Simulation summary

crystal, lab value, method, result
film of ZnO(10-10) on FeP2(010), -, r²SCAN+rVV10 with HSE06 band edges, valence band offset (ZnO relative to FeP2) -1.34 eV; conduction band offset (ZnO relative to FeP2) -0.431 eV
"film of RbF(100) on orthorhombic BaTiO3(010), fit 3", -, r²SCAN+rVV10 with HSE06 band edges, valence band offset (RbF relative to BaTiO3) -3.27 eV; conduction band offset (RbF relative to BaTiO3) 0.960 eV
"film of KCl(100) on YNiSb(110), fit 3", -, r²SCAN+rVV10 with HSE06 band edges, valence band offset (KCl relative to YNiSb) -4.71 eV; conduction band offset (KCl relative to YNiSb) 1.48 eV
film of Rb2S3(110) on SrV2O6(100), -, r²SCAN+rVV10 with HSE06 band edges, valence band offset (Rb2S3 relative to SrV2O6) 3.26 eV; conduction band offset (Rb2S3 relative to SrV2O6) 1.45 eV
film of Y2O3(110) on CuAlS2(110), -, r²SCAN+rVV10 with HSE06 band edges, valence band offset (Y2O3 relative to CuAlS2) -2.80 eV; conduction band offset (Y2O3 relative to CuAlS2) -0.257 eV
film of AlP(110) on Y3TaO7(100), -, r²SCAN+rVV10 with HSE06 band edges, valence band offset (AlP relative to Y3TaO7) 2.00 eV; conduction band offset (AlP relative to Y3TaO7) -0.797 eV
"Fm-3m LiI(100) on I-4 ZnIn2Se4(001), fit 2", -, r²SCAN+rVV10 with HSE06 band edges, valence band offset (LiI relative to ZnIn2Se4) -0.866 eV; conduction band offset (LiI relative to ZnIn2Se4) 2.28 eV
film of Sr4P2O(101) on Nb2O5(100), -, r²SCAN+rVV10 with HSE06 band edges, valence band offset (Sr4P2O relative to Nb2O5) 3.62 eV; conduction band offset (Sr4P2O relative to Nb2O5) 1.42 eV
P21/m ZrSe3(001) on C2/c Ta2O5(100), -, r²SCAN+rVV10 with HSE06 band edges, valence band offset (ZrSe3 relative to Ta2O5) 2.79 eV; conduction band offset (ZrSe3 relative to Ta2O5) -0.946 eV
film of ScAuSn(100) on MgO(100), -, r²SCAN+rVV10 with HSE06 band edges, valence band offset (ScAuSn relative to MgO) 3.22 eV; conduction band offset (ScAuSn relative to MgO) -3.31 eV
film of rhombohedral Al2O3(01-12) on TeO3(01-12), -, r²SCAN+rVV10 with HSE06 band edges, valence band offset (Al2O3 relative to TeO3) -0.242 eV; conduction band offset (Al2O3 relative to TeO3) 4.81 eV
"P42/mnm MgF2(100) on C2/m Zn2V2O7(110), fit 2", -, r²SCAN+rVV10 with HSE06 band edges, valence band offset (MgF2 relative to Zn2V2O7) -2.78 eV; conduction band offset (MgF2 relative to Zn2V2O7) 3.40 eV
film of MgBr2(0001) on GaSe(0001) (P63/mmc), -, r²SCAN+rVV10 with HSE06 band edges, valence band offset (MgBr2 relative to GaSe) -2.46 eV; conduction band offset (MgBr2 relative to GaSe) 1.21 eV
film of GaAsO4(01-12) on trigonal GeO2(10-11), -, r²SCAN+rVV10 with HSE06 band edges, valence band offset (GaAsO4 relative to GeO2) 0.0891 eV; conduction band offset (GaAsO4 relative to GeO2) -0.0330 eV
film of BaSi2O5(100) on rhombohedral Al2O3(01-12), -, r²SCAN+rVV10 with HSE06 band edges, valence band offset (BaSi2O5 relative to Al2O3) -1.17 eV; conduction band offset (BaSi2O5 relative to Al2O3) -2.68 eV
film of ZnIn2Se4(100) on ZnSe(110), -, r²SCAN+rVV10 with HSE06 band edges, valence band offset (ZnIn2Se4 relative to ZnSe) 0.0181 eV; conduction band offset (ZnIn2Se4 relative to ZnSe) -0.507 eV
Pnma SnSe(100) on R-3m SrNiF6(11-20), -, r²SCAN+rVV10 with HSE06 band edges, valence band offset (SnSe relative to SrNiF6) 3.13 eV; conduction band offset (SnSe relative to SrNiF6) 0.282 eV
"film of MgSe(100) on MgTe(10-10), fit 2", -, r²SCAN+rVV10 with HSE06 band edges, valence band offset (MgSe relative to MgTe) -0.178 eV; conduction band offset (MgSe relative to MgTe) -0.754 eV
film of Cu2CdSiTe4(001) on Rh2S3(100), -, r²SCAN+rVV10 with HSE06 band edges, valence band offset (Cu2CdSiTe4 relative to Rh2S3) 0.148 eV; conduction band offset (Cu2CdSiTe4 relative to Rh2S3) 0.143 eV
film of Ba3P2O8(0001) on Ba5Nb4O15(0001), -, r²SCAN+rVV10 with HSE06 band edges, valence band offset (Ba3P2O8 relative to Ba5Nb4O15) -0.0561 eV; conduction band offset (Ba3P2O8 relative to Ba5Nb4O15) 2.90 eV
film of ZnTe(100) on Si(100), "the interface of Si with ZnTe: valence band offset = 0.85 eV (Si's edge is the higher), conduction band offset = 0.3 eV (in size, amorphous Si on cleaved ZnTe, photoemission)", r²SCAN+rVV10 with HSE06 band edges, valence band offset (ZnTe relative to Si) -0.574 eV; conduction band offset (ZnTe relative to Si) 0.344 eV
film of KF(100) on cubic ZnS(100), -, r²SCAN+rVV10 with HSE06 band edges, valence band offset (KF relative to ZnS) -3.75 eV; conduction band offset (KF relative to ZnS) 1.25 eV
Fm-3m LiI(100) on Pbam PbZrO3(001), -, r²SCAN+rVV10 with HSE06 band edges, valence band offset (LiI relative to PbZrO3) 0.985 eV; conduction band offset (LiI relative to PbZrO3) 2.42 eV
"film of LiF(100) on AlP(110), fit 2", -, r²SCAN+rVV10 with HSE06 band edges, valence band offset (LiF relative to AlP) -5.66 eV; conduction band offset (LiF relative to AlP) 3.93 eV